* clean (110) surface of In0.5Ga0.5As, Cl atom (bonded to In of the surface) of reacted Cl2 (split into Cl (on In) and Cl (on As)), adsorption density 0.69 nm⁻²: r²SCAN+rVV10 (remark: the alloy is an ordered stand-in; other products may be lower) length of the Cl-In bond to the substrate 2.38 Å, Δz above the uppermost heavy atom of the adsorbate-free surface 1.5 Å